DFT results

crystal & space group & system & theory & result \\
\hline
tetragonal TiVCo$_2$As$_2$ & P$\bar{4}$m2 & - & PET-OMat-S (machine-learned potential) & bulk modulus 146 GPa \\
trigonal Sn$_2$GeSi$_9$ & P3m1 & uniaxially strained by +2.4% along [0001] & DFT-r2SCAN & lowest optical phonon at the zone centre (negative if imaginary) 42.58 cm⁻¹ \\